First-principles data

ordered Sc0.5Ga0.5N [No. 166], (11-20) surface, film thickness 9.3 Å; GGA-PBEsol; ionization potential 4.1 eV